{"formula": "tetragonal NbMn3Pd12 intermetallic", "sg": "P4/mmm", "xc": "DFT-r2SCAN", "resistivity times mean free path along worst axis [×10⁻¹⁶ Ω m²]": 28.4, "spin polarisation of current [%]": -3}
{"formula": "tetragonal barium palladium arsenide (BaPd2As2)", "sg": "P4/mmm", "xc": "DFT-r2SCAN", "resistivity times mean free path along worst axis [×10⁻¹⁶ Ω m²]": 39.4}
{"formula": "tetragonal ScNi4Cu2 intermetallic", "sg": "I4/mmm", "xc": "DFT-r2SCAN", "resistivity times mean free path along worst axis [×10⁻¹⁶ Ω m²]": 16.8}
{"formula": "hexagonal barium rhodium silicide (Ba2Rh12Si7)", "sg": "P-6", "xc": "DFT-r2SCAN", "resistivity times mean free path along worst axis [×10⁻¹⁶ Ω m²]": 41.4}
{"formula": "tetragonal barium silver gallium silicide (Ba2AgGa4Si3)", "sg": "P-4m2", "xc": "DFT-r2SCAN", "resistivity times mean free path along worst axis [×10⁻¹⁶ Ω m²]": 86.7}
{"formula": "orthorhombic strontium manganese palladium oxide (Sr4MnPdO8)", "sg": "Cmmm", "xc": "r2SCAN+U", "resistivity times mean free path along worst axis [×10⁻¹⁶ Ω m²]": 334, "spin polarisation of current [%]": 74}
{"formula": "tetragonal Sn5As4S", "sg": "I4/mmm", "xc": "DFT-r2SCAN", "resistivity times mean free path along worst axis [×10⁻¹⁶ Ω m²]": 14.1}
{"formula": "Rh4BeSi2", "sg": "P4/mmm", "xc": "DFT-r2SCAN", "resistivity times mean free path along worst axis [×10⁻¹⁶ Ω m²]": 10.7}
{"formula": "Sc5NbCo6", "sg": "Immm", "xc": "DFT-r2SCAN", "resistivity times mean free path along worst axis [×10⁻¹⁶ Ω m²]": 23.6, "spin polarisation of current [%]": 39}
{"formula": "SrY2CrN4", "sg": "Cmcm", "xc": "DFT-r2SCAN", "resistivity times mean free path along worst axis [×10⁻¹⁶ Ω m²]": 855}
{"formula": "orthorhombic MgNiSn3 intermetallic", "sg": "Cmmm", "xc": "DFT-r2SCAN", "resistivity times mean free path along worst axis [×10⁻¹⁶ Ω m²]": 34.0}
{"formula": "tetragonal YMg4Cu2 intermetallic", "sg": "P4_2/mnm", "xc": "DFT-r2SCAN", "resistivity times mean free path along worst axis [×10⁻¹⁶ Ω m²]": 13.6}
{"formula": "CaCo2Ga5", "sg": "Immm", "xc": "DFT-r2SCAN", "resistivity times mean free path along worst axis [×10⁻¹⁶ Ω m²]": 15.1}
{"formula": "orthorhombic Sc3Rh intermetallic", "sg": "Pnma", "xc": "DFT-r2SCAN", "resistivity times mean free path along worst axis [×10⁻¹⁶ Ω m²]": 34.5}
{"formula": "tetragonal HfNiPt intermetallic", "sg": "P4/nmm", "xc": "DFT-r2SCAN", "resistivity times mean free path along worst axis [×10⁻¹⁶ Ω m²]": 30.0}
{"formula": "orthorhombic sodium palladium neptunium selenide (NaPdNp2Se4)", "sg": "Cmcm", "xc": "DFT-r2SCAN", "resistivity times mean free path along worst axis [×10⁻¹⁶ Ω m²]": 249, "spin polarisation of current [%]": 52}